Computed values

## NbW (space group Cmmm), at 10 GPa
LAK results
density of states within about 0.2 eV of the Fermi level: 0.698 states/eV per atom
mean Fermi velocity: 6.804 10⁵ m/s
Drude plasma energy (mean over directions): 7.949 eV
resistivity times mean free path, ρλ (mean over directions): 6.698 10⁻¹⁶ Ω m²

## MoAlGe (space group P3_212, trigonal)
LDA results
density of states within about 0.2 eV of the Fermi level: 0.599 states/eV per atom

## M-type LuTaO4 (space group C2/c, monoclinic)
MS0 results
formation energy: -3.4 eV per atom

## Sc2HfGaC (space group P4/mmm, tetragonal)
r²SCAN results
formation energy: -0.8 eV per atom